DFT results

According to r2SCAN+U, the barium yttrium cobalt oxide Ba5Y8Co4O21 (I4/m, No. 87) has a Nv at 300 K of 2.7e+20 cm⁻³, a valence-band separation Ev1 − Ev2 within the VBM spin channel of 0.00 eV and an energy spacing ΔE between the α- and β-spin valence-band tops of 0.10 eV.
At the DFT (r2SCAN) level, LiMgIrO4 (Imma) shows an elastic stiffness C11 of 152 GPa, an elastic stiffness C12 of 54.5 GPa, an elastic stiffness C13 of 70.8 GPa, an elastic stiffness C22 of 260 GPa, an elastic stiffness C23 of 77.3 GPa and an elastic stiffness C33 of 145 GPa.
At the DFT (r2SCAN) level, the potassium lead fluoride K2PbF6 (P-3m1, No. 164) shows a pressure derivative of the band gap of -0.1 meV/GPa, a calculated volume deformation potential of the band gap aV of 0.00 eV, a calculated logarithmic volume derivative of the minimum direct bandgap of -0.16 eV and a bulk modulus of elasticity of 29.9 GPa.
According to hybrid DFT (HSE06), ordered AuTe1.5Se0.5 (P-1, No. 2) has a bandgap calculated with spin–orbit coupling (SOC) of 0.00 eV.
At the DFT (r2SCAN) level, intermetallic BaGa3Al4 (P4/mmm, No. 123) shows an EFG Vzz (Ba) of 3.12 ×10²¹ V/m², an EFG asymmetry parameter η at the Ba site of 0.00, a size of the Ba NMR quadrupolar coupling CQ of 17.8 MHz, a highest pure quadrupole resonance frequency of barium of 8.89 MHz, an EFG Vzz (Al) of -1.74 ×10²¹ V/m² and an EFG asymmetry parameter η at the Al site of 0.29.
At the DFT (r2SCAN) level, Y2Ni2Pt (Immm) shows a ΔEf of -0.68 eV per atom.
At the r2SCAN+U+rVV10 level, MnPuCl6 (C2/m) shows an electron effective mass of 6.50 m₀.
At the hybrid DFT (HSE06) level, the cesium rubidium cerium fluoride CsRb2CeF6 (P21/c, No. 14) shows a calculated band gap of 3.58 eV.